Computed values

## suspended 6-cation-layer-thick TiO2 membrane cut parallel to the (001) plane of anatase (I41/amd), 8 adsorbed H2O per face in a 2×2 cell (57 Å²)
one-shot HSE06 on r2SCAN+rVV10 orbitals and geometries results
remark: not checked against measurements; these methods wrongly put other TiO2 phases below rutile
relative energy (bulk P42/mnm rutile plus free H2O at 0 K taken as zero): -257.5 meV per cation
bulk energy of the corresponding polymorph with respect to rutile (P42/mnm): -90.5 meV per cation